DFT results

With r2SCAN+D4, we obtain for tetragonal C8H20NCl5 (P-42m) a theoretical density of 1.42 g/cm³ and an energy relative to the most stable decomposition products of 153 meV/atom.
With r2SCAN+U, we obtain for triclinic Cr2VO5 (P-1) a theoretical density of 4.87 g/cm³ and an energy relative to the most stable decomposition products of 9 meV/atom.
With r2SCAN, we obtain for orthorhombic CsPuCl6 (Pmmn) a theoretical density of 3.38 g/cm³, an energy relative to the most stable decomposition products of 30 meV/atom and a cohesion energy of 3.39 eV/atom.
Calculations on hexagonal ScCrC2 (P6_3/mmc) with r2SCAN yield a theoretical density of 4.83 g/cm³, an energy relative to the most stable decomposition products of 1 meV/atom, a cohesion energy of 6.07 eV/atom and a N(EF) of 0.37 per eV per atom.
With r2SCAN, we obtain for MnFe2Co2 (R-3m) a theoretical density of 8.02 g/cm³, a cohesion energy of 4.55 eV/atom and a N(EF) of 0.32 per eV per atom.
Calculations on monoclinic RbY3Te5 (P2_1/m) (spin-unpolarized) with r2SCAN+rVV10 yield a theoretical density of 4.87 g/cm³ and a cohesion energy of 4.57 eV/atom.
With r2SCAN+U, we obtain for orthorhombic K2CrCl4 (Cmce) a theoretical density of 2.33 g/cm³ and an energy relative to the most stable decomposition products of -6 meV/atom.
Calculations on AgTaWO6 (R3) with r2SCAN yield a theoretical density of 8.14 g/cm³, an energy relative to the most stable decomposition products of 26 meV/atom and a cohesion energy of 6.23 eV/atom.
Calculations on hexagonal LuPdPb (P-62m) with r2SCAN yield a theoretical density of 12.44 g/cm³, an energy relative to the most stable decomposition products of -20 meV/atom, a cohesion energy of 4.48 eV/atom and a N(EF) of 0.32 per eV per atom.
With r2SCAN+rVV10, we obtain for orthorhombic Be2AsI (Pmmn) a theoretical density of 4.25 g/cm³ and a cohesion energy of 3.37 eV/atom.
With r2SCAN+U, we obtain for CrTaO4 (I41md) a theoretical density of 7.54 g/cm³.
With r2SCAN, we obtain for triclinic KNaMoO4 (P1) a theoretical density of 3.24 g/cm³ and a cohesion energy of 4.95 eV/atom.
Calculations on Rb3VSe4 (I-43m) with r2SCAN+rVV10 yield a theoretical density of 3.82 g/cm³, an energy relative to the most stable decomposition products of 66 meV/atom and a cohesion energy of 3.48 eV/atom.
Calculations on monoclinic SbAsO3 (P2_1/c) with r2SCAN yield a theoretical density of 4.82 g/cm³ and a cohesion energy of 4.14 eV/atom.
Calculations on rhombohedral Ca2Zr3O8 (R-3m) with r2SCAN yield a theoretical density of 4.27 g/cm³, an energy relative to the most stable decomposition products of 72 meV/atom and a cohesion energy of 6.94 eV/atom.
With r2SCAN, we obtain for tetragonal Cu2BeSiTe4 (I-42m) a theoretical density of 5.58 g/cm³, an energy relative to the most stable decomposition products of 31 meV/atom and a cohesion energy of 3.35 eV/atom.
With r2SCAN, we obtain for rhombohedral SrMo6S8 (R-3) a theoretical density of 5.25 g/cm³, an energy relative to the most stable decomposition products of -40 meV/atom, a cohesion energy of 5.00 eV/atom and a N(EF) of 0.37 per eV per atom.
With r2SCAN+D4, we obtain for rhombohedral Bi5Al3Br12 (R32) a theoretical density of 4.60 g/cm³ and an energy relative to the most stable decomposition products of 52 meV/atom.
With PBE, we obtain for monoclinic Ga4Si7Se4 (C2) a theoretical density of 3.80 g/cm³, an energy relative to the most stable decomposition products of 68 meV/atom and a cohesion energy of 3.77 eV/atom.
With PBE, we obtain for LuScPt2 (Fm-3m) a theoretical density of 13.23 g/cm³, an energy relative to the most stable decomposition products of 34 meV/atom, a cohesion energy of 6.05 eV/atom and a N(EF) of 0.55 per eV per atom.
Calculations on tetragonal CsNaSn2 (I4_1/acd) with r2SCAN yield a theoretical density of 3.50 g/cm³, an energy relative to the most stable decomposition products of 47 meV/atom and a cohesion energy of 2.38 eV/atom.
With r2SCAN, we obtain for monoclinic BaCa3B16O28 (Pm) a theoretical density of 3.66 g/cm³, an energy relative to the most stable decomposition products of 10 meV/atom and a cohesion energy of 6.69 eV/atom.
Calculations on SrSnXe2F6 (Fm-3m) with r2SCAN yield a theoretical density of 4.99 g/cm³ and a cohesion energy of 3.58 eV/atom.
With r2SCAN, we obtain for tetragonal K2PtIn (I-42m) a theoretical density of 4.72 g/cm³, an energy relative to the most stable decomposition products of 135 meV/atom, a cohesion energy of 2.64 eV/atom and a N(EF) of 0.22 per eV per atom.